First-principles data

amorphous In-Ga oxide (In:Ga = 2:1), In atom (bonded to 5 O; 3.85 Å from the defect) at interstitial H (charge +1; as a hydroxyl; nearest metals In at 2.4 Å, In at 2.6 Å, In at 2.7 Å, In at 2.7 Å and Ga at 2.9 Å); HSE06 on r²SCAN geometries (remark: such values missed their lab check, which had only other elements; a learned potential made the glass); quadrupole coupling C_Q of ¹¹⁵In -290 MHz
In$_{2}$O$_{3}$ with an amorphous structure, In atom (bonded to 6 O at 2.08 to 2.51 Å), quenched sample no. 2, free of defects; HSE06 on r²SCAN geometries (remark: such values missed their lab check, which had only other elements; a learned potential made the glass); quadrupole coupling C_Q of ¹¹⁵In 229 MHz